Simulation summary

PET-OMat-S (machine-learned potential) gives a potassium substitutional on calcium (K(Ca)) (site 1 of 2) in Ca2RuAgO6 [R3] (1 of 14 replaced) a substitution energy of 3.92 eV.
rVV10 gives an iron substitutional on zirconium (Fe(Zr)) in ZrSe3 [P2_1/m] (1 of 8 replaced) a substitution energy of 4.56 eV.
r2SCAN+SOC gives a lithium substitutional on silver (Li(Ag)) in Pt6AgSn [P4/mmm] (1 of 4 replaced) a substitution energy of -1.68 eV.
GGA-PBEsol gives an aluminum substitutional on zinc (Al(Zn)) in ordered Cd0.5Zn0.5O [I-42d] (1 of 8 replaced) a substitution energy of -3.84 eV.
r²SCAN predicts that a chromium substitutional on manganese (Cr(Mn)) in MnGa2Se4 [I-4] (1 of 5 replaced) has a substitution energy of 1.10 eV.
GGA-PBEsol gives a silver substitutional on platinum (Ag(Pt)) in LaPtAs [P6_3/mmc] (1 of 8 replaced) a substitution energy of 1.43 eV.
PET-OMat-S+D3(BJ) (machine-learned potential) gives a sulfur substitutional on selenium (S(Se)) in P2Se [P2_1/m] (1 of 8 replaced) a substitution energy of -0.29 eV.
GGA-PBEsol predicts that a nitrogen substitutional on phosphorus (N(P)) (next to 4 Ga) in ordered In0.25Ga0.75P [Amm2] (1 of 16 replaced) has a substitution energy of 1.48 eV.
r2SCAN+D3(BJ) predicts that a gallium substitutional on vanadium (Ga(V)) (next to 6 Se) in Hf3V2Se9Te [P3m1] (1 of 6 replaced) has a substitution energy of 1.36 eV.
r²SCAN predicts that a platinum substitutional on germanium (Pt(Ge)) in Ti5Ge3 [P6_3/mcm] (1 of 12 replaced) has a substitution energy of 0.22 eV.
PET-OMat-S (machine-learned potential) predicts that Co substituting for Fe in UFeSi [Pnma] (1 in 8) has a substitution energy of -0.09 eV.
r2SCAN+D3(BJ) gives a sulfur substitutional on oxygen (S(O)) (5-fold site) in Mg6ZrO8 [Fm-3m] (1 of 32 replaced) a substitution energy of 3.71 eV.